First-principles data

- HfNi$_{2}$Si$_{2}$ [I4/mmm, no. 139], substitutional antimony impurity at the hafnium site (Sb$_{Hf}$), 1 out of 5: HSEsol electronic density of states near the Fermi level (within about 0.4 eV) 0.307 states/eV per atom
- ZrS$_{2}$ (zirconium disulfide) [R$\bar{3}$m, no. 166], nanosheet, 5 layers thick: HSE06+D3 ⟨d$_{NN}$⟩ 2.557 angstrom, thickness t measured between outermost atomic centres 27.30 angstrom, mean interlayer d-spacing 6.105 angstrom
- KV5S8 [C2/m], neutral S vacancy (site 1 of 4), 28-atom cell, from the pure elements: r²SCAN energy of formation 2.74 eV
- NaAlSe$_{2}$ [I$\bar{4}$2d, no. 122], substitutional phosphorus impurity at the selenium site (P$_{Se}$), 1 out of 16: LDA cell spin magnetic moment 1 μB, largest local spin magnetic moment μ$_{spin}$ 0.305 μB